{"compound": "Ru on the Ni site at the coincidence interface between NiAl(110) and Ta-terminated TaN(0001) in the WC structure", "system": "Γ = 1/1.51 atoms/nm², 13:20 interface supercell, twisted by 16.1°, TaN lattice strained 1.5% and -0.6%", "method": "GGA-PBEsol", "remark": "not checked against measurements; an idealized interface, with no sites tried inside the TaN", "segregation energy from a substitutional site in bulk NiAl (negative if bound) (most stable site) [eV]": -0.20}
{"compound": "substitutional Co at the Ni site of the Σ5 (210)[001] symmetric tilt grain boundary in CsCl-type NiAl", "system": "solute concentration at the boundary of 1 atom/0.73 nm²", "method": "RPBE", "remark": "not checked against measurements", "segregation energy from a substitutional site in bulk NiAl (negative if bound) (most stable site) [eV]": 0.02}
{"compound": "substitutional Ru (for Ni) at the NiAl(110)‖Ta(110) coincidence interface with bcc Ta", "system": "substitution at the most compressed Ni site, one solute atom every 0.70 nm², surface cells coinciding 2:3, rotation angle 0°, Ta strained 0.1%/0.1%", "method": "r2SCAN meta-GGA", "remark": "not checked against measurements; an idealized interface, with no sites tried inside the Ta", "segregation energy from a substitutional site in bulk NiAl (negative if bound) [eV]": -0.05}
{"compound": "Co_Al at the NiAl(110)/α-quartz SiO2(0001) coincidence interface with O-terminated SiO2", "system": "Γ = 1/1.74 atoms/nm², 15:8 interface supercell, twisted by 30°, SiO2 lattice strained 2.9% and 0.8%", "method": "GGA-PBEsol", "remark": "not checked against measurements; an idealized interface, with no sites tried inside the SiO2; the partner has distorted", "segregation energy from a substitutional site in bulk NiAl (negative if bound) (most stable site) [eV]": -0.27}
{"compound": "Cu substituted at Al sites of the NiAl(110)/wurtzite AlN(000-1) coincidence interface, N-terminated on the AlN side", "system": "solute on the most open Al site, one per 0.93 nm², 8:11 cell match, 12.4° rotation, AlN strain 3.7% and -2.7%", "method": "r2SCAN meta-GGA", "remark": "not checked against measurements; an idealized interface, with no sites tried inside the AlN", "segregation energy from a substitutional site in bulk NiAl (negative if bound) [eV]": 0.50}